Simulation summary

crystal & symmetry & functional & result & expt. \\
\hline
Pt3Sc5 & P4/ncc & r2SCAN & volume magnetization μ0M 0.022 T; spin polarization ratio at the Fermi level -2 % & - \\
Fe6ZnBaO11 & R-3m & r2SCAN+U & volume magnetization μ0M 0.53 T & saturation magnetisation 0.28 T (Y-type hexagonal ferrite, single crystal) \\
Au4Ti3 & I4/mmm & r2SCAN & volume magnetization μ0M 0.063 T; spin polarization ratio at the Fermi level 3 % & - \\
UCuCl6 & C2/m & r2SCAN+U+rVV10 & volume magnetization μ0M 0.058 T & - \\
Ba3Fe2HfO9 & P-3m1 & r2SCAN+U & volume magnetization μ0M 0.47 T; spin polarization ratio at the Fermi level 81 % & - \\
PtY6Sb2 & P-62m & r2SCAN+rVV10 & volume magnetization μ0M 0.20 T; spin polarization ratio at the Fermi level 31 % & - \\
Rb3Pu3SnTe8 & R-3m & r2SCAN+rVV10 & volume magnetization μ0M 0.28 T; spin polarization ratio at the Fermi level 83 % & - \\
Pu2ScBa3O9 & P3m1 & r2SCAN+U & volume magnetization μ0M 0.049 T & - \\
RuCo2Cr & P4/mmm & r2SCAN & volume magnetization μ0M 0.38 T; spin polarization ratio at the Fermi level -61 % & - \\
Ag3Mn3VS8 & R-3m & r2SCAN & volume magnetization μ0M 0.55 T; spin polarization ratio at the Fermi level 100 % & - \\
Ti4GdCa3O12 & Pm & r2SCAN+U & volume magnetization μ0M 0.31 T; spin polarization ratio at the Fermi level -99 % & - \\
MgMn2O4 & P1 & r2SCAN+U & volume magnetization μ0M 0.85 T & MgMn2O4 (phase not stated): saturation moment per atom 0.029 μB (4.2 K, approximate) \\
AlCuY4 & C2/c & r2SCAN & volume magnetization μ0M 0.10 T; spin polarization ratio at the Fermi level 23 % & - \\
Sn2La8Ge & C2/m & r2SCAN & volume magnetization μ0M 0.034 T; spin polarization ratio at the Fermi level 11 % & - \\
Cu2Y6C & P21/c & r2SCAN & volume magnetization μ0M 0.045 T; spin polarization ratio at the Fermi level 1 % & - \\
BaY(BO3)2 & R-3 & r2SCAN & volume magnetization μ0M 0.081 T; spin polarization ratio at the Fermi level -100 % & - \\